{"compound": "TaN", "space_group": "P-62m", "system": "Br bound to the Ta vacancy, minimum-energy Ta position, Br coordination: 6 N + 1 Ta", "method": "r2SCAN+rVV10 on rescaled r2SCAN geometries", "remark": "not checked against measurements; the small cell strains the interstitial, raising its energy; includes the vacancy's move to another kind of site", "binding energy of interstitial bromine to the vacancy excluding ZPE (positive for attraction) [eV]": 5.15, "Br–vacancy binding energy (relative to interstitial Br, positive for attraction, with r2SCAN ZPE correction) [eV]": 5.17}
{"compound": "Nb2N", "space_group": "P-31m", "system": "Y(Nb) center, chemical-potential range limited by precipitation of the pure elements or by vacancies forming spontaneously, without other compounds as competing phases", "method": "RPBE on r2SCAN geometries", "remark": "not checked against measurements", "defect formation energy of dissolved Y, Nb-rich chemical potentials, bulk Y reference [eV]": 0.55, "defect formation energy of dissolved Y, N-rich chemical potentials, bulk Y reference [eV]": -0.67}
{"compound": "an As vacancy near the interface of Al2O3 on Ga-terminated GaAs(001)", "system": "7.6 Å into the GaAs from interface 1, the upper cation-terminated (001) face of GaAs against Al2O3, at a site bonded to 4 Ga", "method": "HSE06", "remark": "one site in one model; this method missed its lab check", "spacing of the (q/q−1) and (q+1/q) charge transition levels, U_eff = ε(q/q−1) − ε(q+1/q), at q = +2 [eV]": -0.36, "spacing of the (q/q−1) and (q+1/q) charge transition levels, U_eff = ε(q/q−1) − ε(q+1/q), at q = +1 [eV]": 1.06, "spacing of the (q/q−1) and (q+1/q) charge transition levels, U_eff = ε(q/q−1) − ε(q+1/q), at q = 0 [eV]": -0.13}
{"compound": "GaMe3 adsorbed on Ge(111), with one Cl on each top Ge atom", "system": "coverage 0.80 per nm², intact", "method": "r2SCAN+rVV10", "shortest nonbonded Ga···Cl distance between adsorbate Ga and surface Cl [Å]": 3.70}
{"compound": "amorphous Si3N4 with 4.3 NH2 and 4.3 NH per nm²", "system": "band of the Si-N stretch of NH2 bonded to Si (mixed with the motion of the slab's own bonds; 6 modes per cell), 1.2 nm² cell", "method": "r2SCAN+rVV10", "remark": "such values missed their lab check in r2SCAN+rVV10; one small patch, and a learned potential made the glass", "intensity-weighted average harmonic wavenumber [cm⁻¹]": 805, "ω_harm (D in place of H) [cm⁻¹]": 743}
{"compound": "ordered Mg0.25Zn0.75Se", "space_group": "P-43m", "system": "Sn(Zn) center, chemically ordered alloy", "method": "DD-RSH-CAM", "(2+/+) thermodynamic transition level above the valence band edge [eV]": 1.72, "(2+/+) thermodynamic transition level below the conduction band edge [eV]": 1.65, "(+/0) thermodynamic transition level above the valence band edge [eV]": 2.03, "(+/0) thermodynamic transition level below the conduction band edge [eV]": 1.34}
{"compound": "initially bare Al(110), then modified (added Br: 1.1 per nm²)", "system": "recoil ejection of AlBr from the surface, kick along the outward normal to the group AlBr as a whole, which has 7 Al-Al bonds to the surface and whose Al lies 2.32 Å below the highest atom, 0.90 nm² cell at 0 K, one trajectory after a recoil of 2.765 eV", "method": "r2SCAN molecular dynamics", "vertical displacement of AlBr at 23.44 fs [Å]": 0.51, "vertical displacement of AlBr at 50.71 fs [Å]": 1.04, "vertical displacement of AlBr at 81.88 fs [Å]": 1.53, "vertical displacement of AlBr at 120.84 fs [Å]": 2.02, "vertical displacement of AlBr at 171.48 fs [Å]": 2.50}
{"compound": "rock-salt MgO", "system": "Sc(Mg)–H(i) complex, charge +1, spin 1/2, about C3v symmetry, nucleus: Mg with 6 O at 2.08 to 2.11 Å, 3.38 Å from the atom with the most spin, mean of 3 alike", "method": "r2SCAN on HSE06 geometries", "remark": "this charge is never the stable one", "e²qQ/h for ²⁵Mg [MHz]": -1.01, "Voronoi spin population of the atom [electrons]": 0.003}
{"compound": "Fe in place of Ga at the 180° domain wall on (21-30) in wurtzite GaN", "system": "an IDB* with a kink every 2½ cells, whose step moves those kinks, charge 0, one defect per 87 Å² of wall", "method": "r2SCAN on r2SCAN+rVV10 geometries", "remark": "not checked against measurements", "defect–domain-wall binding energy (positive = attractive) [eV]": 0.079, "absolute energy difference between the two domains [eV]": 0.000}
{"compound": "amorphous oxide of In and Ga in the atomic ratio 1:2", "system": "O atom (bonded to 1 In and 2 Ga; 3.69 Å from the defect) at interstitial H (charge -1; as a hydroxyl; nearest metals In at 2.5 Å, In at 2.5 Å, In at 2.5 Å, Ga at 2.9 Å and Ga at 3.1 Å)", "method": "LAK on r2SCAN geometries", "remark": "such values missed their lab check; a learned potential made the glass; metals trap two of the electrons, and in HSE06 such forms are almost never as stable as charge +1; includes a lasting rearrangement of the glass; the sign means little, as η is near 1", "¹⁷O quadrupole coupling C_Q (eQV_zz/h) [MHz]": -2.99}
{"compound": "amorphous oxide of Ga and Zn in the atomic ratio 5:1", "system": "O atom (of a hydroxyl; neighbours Ga at 1.82 Å (which has 4 O), Ga at 1.97 Å (6 O); H at 0.979 Å; 0.98 Å from the defect) at interstitial H (charge +1; as a hydroxyl; nearest metals Ga at 2.3 Å, Ga at 2.4 Å, Ga at 2.5 Å, Ga at 2.5 Å and Ga at 3.1 Å), spectrum broadened by 1 eV, photon energies calibrated using the experimental ZnO peak", "method": "r2SCAN with half a core hole", "remark": "such values missed their lab check; a learned potential made the glass", "photon energy at which the O K-edge absorption cross section first reaches 0.25 Mb [eV]": 534.30, "absorption-weighted mean photon energy ⟨E⟩ at the O K edge from 528 to 548 eV [eV]": 540.92, "O K-edge XAS peak position (1st of 3 peaks) [eV]": 539.1, "O K-edge absorption peak energy (2nd of 3 peaks) [eV]": 543.4, "photon energy at the 3rd of 3 O K-edge absorption maxima [eV]": 547.0}
{"compound": "α-Al2O3", "system": "La(Al)–Mg(Al) complex, 0 charge state, S = 1/2, symmetry close to C1", "method": "PBEsol on HSE06 geometries", "total aluminum spin population [electrons]": 0.00, "total lanthanum spin population [electrons]": 0.04, "total magnesium spin population [electrons]": 0.00, "total oxygen spin population [electrons]": 0.96}
{"compound": "amorphous oxide of Ga and Zn in the atomic ratio 1:1", "system": "O atom (bonded to 2 Ga and 1 Zn; 3.38 Å from the defect) at interstitial H (charge -1; as H on metal; nearest metals Zn at 1.6 Å, Zn at 1.8 Å, Ga at 3.1 Å, Ga at 3.1 Å and Zn at 3.3 Å)", "method": "r2SCAN", "remark": "such values missed their lab check; a learned potential made the glass; usually not the lowest form at this charge", "¹⁷O quadrupole coupling C_Q (eQV_zz/h) [MHz]": 5.73, "EFG tensor asymmetry": 0.48}
{"compound": "amorphous In-Zn oxide (In:Zn = 1:2)", "system": "Zn atom (bonded to 4 O; 2.77 Å from the defect) at an O vacancy holding one H (charge -1; as H on metal; the missing O was bonded to 4 Zn; nearest metals Zn at 1.6 Å, Zn at 1.6 Å, Zn at 1.8 Å, Zn at 2.1 Å and Zn at 3.3 Å)", "method": "r2SCAN", "remark": "not checked against measurements; a learned potential made the glass; it may ionize in a larger cell; metals trap two of the electrons, and in HSE06 such forms are almost never as stable as charge +1; without the cell's charged background, about 0.2 eV higher per unit of positive charge; with the core hole its sign may differ", "Zn 1s binding energy shift without final-state effects, relative to the Zn average in the defect-free film [eV]": -0.22, "Zn 1s binding energy shift in the initial-state approximation, relative to the same atom without the defect [eV]": -0.01}
{"compound": "the reaction TaBr5* + Si* → TaBr4* + SiBr* on Si-terminated TaSi2(10-12) precovered with 11.8 Si per nm²", "system": "1.53 nm² cell", "method": "r2SCAN+rVV10//rev-vdW-DF2", "remark": "the same calculation in rev-vdW-DF2 missed its lab check on clean surfaces' barriers; the clean surface was searched harder than the layer", "transition-state energy relative to that on the clean surface, both referenced to the gas phase [eV]": 0.24}
{"compound": "amorphous oxide of In and Zn in the atomic ratio 1:1", "system": "O atom (bonded to 3 In and 1 Zn; 3.34 Å from the defect) at interstitial H (charge -1; as a hydroxyl; nearest metals Zn at 2.4 Å, Zn at 2.5 Å, Zn at 2.6 Å, Zn at 2.8 Å and In at 3.3 Å)", "method": "LAK on r2SCAN geometries", "remark": "such values missed their lab check; a learned potential made the glass; it may ionize in a larger cell; metals trap two of the electrons, and in HSE06 such forms are almost never as stable as charge +1", "¹⁷O quadrupole coupling C_Q (eQV_zz/h) [MHz]": -1.69}
{"compound": "a-In–Ga–Zn–O with cation ratio In:Ga:Zn = 1:1:4", "system": "O atom (bonded to 2 In and 2 Zn at 1.93 to 2.52 Å), defect-free, melt-quenched sample 6", "method": "r2SCAN with semicore states", "remark": "such values missed their lab check; a learned potential made the glass", "¹⁷O quadrupole coupling C_Q (eQV_zz/h) [MHz]": 2.17}
{"compound": "galena (PbS)", "space_group": "Fm-3m", "system": "P(Pb) center, atoms exchanged with reservoirs of the pure elements", "method": "r2SCAN+rVV10 with HSE06 band edges", "remark": "not checked against measurements", "defect formation energy with EF halfway between the VBM and CBM [eV]": 1.90, "thermodynamically stable charge state at EF = E_VBM + Eg/2 [e]": 1}
{"compound": "a free-standing (001) film of 6 cation layers cut from polar orthorhombic (Pca21) HfO2", "system": "polar axis c, 1×2 cell, with 2 × (OH⁻ added on the positive face and H⁺ added on the negative face), doped with 2 Nd for Hf and 1 O vacancy per 52 Å² cell, dopants in the outermost cation layer at the polarization's positive face", "method": "r2SCAN+rVV10", "remark": "not checked against measurements", "average change in bond vectors upon doping, cation layer 1 counted from the polarization-positive face [Å]": 0.88, "average change in bond vectors upon doping, cation layer 2 counted from the polarization-positive face [Å]": 0.27, "average change in bond vectors upon doping, cation layer 3 counted from the polarization-positive face [Å]": 0.08, "average change in bond vectors upon doping, cation layer 4 counted from the polarization-positive face [Å]": 0.03, "average change in bond vectors upon doping, cation layer 5 counted from the polarization-positive face [Å]": 0.02, "average change in bond vectors upon doping, cation layer 6 counted from the polarization-positive face [Å]": 0.01}
{"compound": "bare Ru(0001) surface", "system": "band of the skeletal bend at Ru bonded to C and 9 Ru (mixed with the skeletal bend at CH2 bonded to C and three Ru; antisymmetric Ru-C stretch of CH2 bonded to C and three Ru; one mode per cell) at the reacting site before the step Et* → CH2=CH2* + H* (earlier: Et is adsorbed alone), cell area 1.0 nm²", "method": "rev-vdW-DF2", "remark": "such values missed their lab check in r2SCAN+rVV10", "ω_harm [cm⁻¹]": 308}
{"compound": "wurtzite ZnO", "space_group": "P6_3mc", "system": "Ag(Zn)–Li(i) complex, charge +1, spin 1/2, about Cs symmetry, nucleus: Zn with 4 O at 1.95 to 1.99 Å, 2.97 Å from the atom with the most spin, mean of 2 alike", "method": "PBEsol on HSE06 geometries", "remark": "the isotropic part lacks core polarization", "⁶⁷Zn Fermi contact parameter a [MHz]": -5.19, "⁶⁷Zn anisotropic hyperfine constant b (A∥ = a + 2b) [MHz]": -1.25}
{"compound": "bare Si0.5Ge0.5(100), with buckled dimers (p(2×2))", "system": "surface Si atom (bonded to Si and Ge, and to 2 O of the adsorbate; 2.8 Å below the adsorbate-free surface's top heavy atom; one of 2 alike) beside reacted O3 (split into 3 × O (on Si)), coverage 0.82 per nm²", "method": "r2SCAN on r2SCAN+rVV10 geometries", "remark": "one random arrangement of the alloy; other products may be lower", "atoms-in-molecules (AIM) charge on Si in the ground state [e]": 1.80, "final-state Bader charge of Si, including the core-hole charge [e]": 1.15}
{"compound": "Bi_4 cluster on the clean NiAl(110) surface", "system": "without surface reaction", "method": "r2SCAN+rVV10", "remark": "this method missed its lab check", "energy of the non-flat (heaped or upright) geometry referenced to the flat-lying geometry [eV]": 3.05}
{"compound": "F_O defect in a-In-Ga-Zn-O with a cation ratio of In:Ga:Zn = 1:3:2", "system": "site-averaged value", "method": "HSE06 (relaxed in HSE06)", "remark": "a learned potential made the glass; not checked against measurements", "Fermi level, counted upwards from the conduction band minimum, at which the ion takes two electrons and parts into a neutral O vacancy and a distant ion (charge +1) [eV]": 0.19}
{"compound": "amorphous Ga-Zn oxide (Ga:Zn = 2:1)", "system": "Ga atom (bonded to 4 O and 1 H; to 5 O without the defect; 1.90 Å from the defect) at an O vacancy holding one H (charge -1; as H on metal; the missing O was bonded to 2 Ga and 2 Zn; nearest metals Ga at 1.6 Å, Ga at 2.1 Å, Zn at 2.4 Å, Zn at 3.3 Å and Zn at 3.4 Å)", "method": "r2SCAN", "remark": "such values missed their lab check; a learned potential made the glass; metals trap two of the electrons; includes a lasting rearrangement of the glass", "⁷¹Ga QCC (C_Q) [MHz]": -22.9, "EFG tensor asymmetry": 0.87}
{"compound": "HfCp(NMe2)3 adsorbed on fluorinated bixbyite Y2O3(111), with 3.1 bridging F per nm²", "system": "0.52 intact molecules per nm²", "method": "r2SCAN+rVV10", "length of the shortest adsorbate-to-surface N-Y bond [Å]": 2.70, "length of the shortest adsorbate-to-surface Hf-F bond [Å]": 2.14, "maximum change in Hf–N bond length upon adsorption [Å]": 0.149, "maximum change in Hf–C bond length upon adsorption [Å]": 0.029, "maximum change in C–N bond length upon adsorption [Å]": 0.021}
{"compound": "fluorinated m-HfO2(-111) slab with 18.3 F atoms per nm² of surface", "system": "Ti atom (bonded to 4 Cl, and to 2 F of the surface) of intact adsorbed TiCl4, at a coverage of 0.76/nm²", "method": "PBEsol ΔSCF on r2SCAN+rVV10 geometries", "remark": "not checked against measurements; the surface is metastable, as it has a lower form; partly dissociated, with a bond stretched by over 18%; a bond of the surface opens; less sure for a transition metal in a compound", "Ti 2p3/2 CLS relative to Ti coordinated to 4 Cl in an isolated TiCl4 molecule [eV]": -0.21}
{"compound": "gas-phase dissociation BMe3(SMe2) → BMe2(SMe2) + CH3", "method": "ωB97M-V//ωB97X-D3(BJ)", "remark": "not checked against measurements", "dissociation energy at 0 K [eV]": 3.83}
{"compound": "a free-standing (211) film of 5 cation layers cut from antipolar orthorhombic (Pbca) Hf0.5Zr0.5O2", "system": "indexed on a 10.0 × 5.2 × 5.1 Å cell, Hf and Zr in alternate planes, with 4 × (O replaced by NH) on each face per 90 Å² cell", "method": "r2SCAN+rVV10", "remark": "not checked against measurements", "longitudinal surface stress along the 7.29 Å edge of the surface cell (negative if compressive) [N/m]": 3.17, "surface stress ⊥ 7.29 Å cell edge (+ tensile, − compressive) [N/m]": 3.03, "magnitude of the surface shear stress along the 7.29 Å cell edge [N/m]": 0.16}
{"compound": "the aqueous conversion of [Ce(H3SiO4)(OH)(H2O)6]²⁺ (square antiprismatic, singlet, ligand bound by 1 O, protonated at O ×3) to [Ce(H3SiO4)(OH)(H2O)5]²⁺ (capped trigonal prismatic, singlet, ligand bound by 1 O, protonated at O ×3)", "system": "balanced by liquid water; ligand, in any protonation state: silicate", "method": "r2SCAN-D4/SMD//B3LYP-D4 with no outer waters", "remark": "not checked against measurements", "standard Gibbs free energy change at 25 °C [kJ mol⁻¹]": 7.2}
{"compound": "the reaction Ru(acac)2(CO)2* + H* → Ru(acac)(CO)2* + Hacac* on Al-terminated RuAl(100)", "system": "Hacac: acetylacetone (enol), acac: acetylacetonate", "method": "rev-vdW-DF2", "remark": "this method puts whole depositions too far uphill", "ΔEr (each adsorbed species calculated separately) [eV]": -1.57}
{"compound": "uncovered GaN(10-10)", "system": "band of the antisymmetric N-C stretch of CH3 bonded to N (mixed with the rock of CH3 bonded to N; the higher in wavenumber of 2 such; 2 modes per cell) at the reacting site after the step Hf(NMe2)4 → Hf(NMe2)3* + NMe2*, cell area 1.0 nm²", "method": "PBEsol", "remark": "the product may have lower forms", "intensity-weighted average harmonic wavenumber [cm⁻¹]": 1140}